{"compound": "low-density a-InGaZnO4 (ρ = 5.24 g/cm³)", "system": "O atom (bonded to 2 In and 1 Ga; 2.88 Å from the defect) at interstitial H (charge -1; as a hydroxyl; nearest metals Ga at 2.5 Å, In at 2.8 Å, Zn at 3.1 Å, Ga at 3.2 Å and Zn at 5.4 Å)", "method": "r²SCAN", "remark": "not checked against measurements; a learned potential made the glass; it may ionize in a larger cell; metals trap two of the electrons, and in HSE06 such forms are almost never as stable as charge +1; includes a lasting rearrangement of the glass; without the cell's charged background, about 0.2 eV higher per unit of positive charge; with the core hole its sign may differ", "initial-state O 1s binding-energy shift (relative to its element's mean in the defect-free film) [eV]": -0.34, "initial-state O 1s binding-energy shift (relative to the same atom without the defect) [eV]": -0.75}
{"compound": "amorphous multicomponent oxide with In, Ga and Zn cations in a mole ratio of 1:1:4", "system": "O atom (neighbours Ga at 1.89 Å (which has 4 O), Zn at 1.96 Å (4 O), Zn at 2.04 Å (4 O), Zn at 2.09 Å (5 O); 2.46 Å from the defect) at an O vacancy (charge +2; the missing O was bonded to 1 In and 3 Zn; nearest metals Zn at 2.0 Å, Zn at 2.3 Å, In at 2.4 Å, Zn at 2.6 Å and Zn at 3.3 Å)", "method": "r²SCAN", "remark": "not checked against measurements; a learned potential made the glass; without the cell's charged background, about 0.2 eV higher per unit of positive charge; with the core hole its sign may differ", "initial-state O 1s binding-energy shift (relative to its element's mean in the defect-free film) [eV]": 0.58, "initial-state O 1s binding-energy shift (relative to the same atom without the defect) [eV]": 1.05}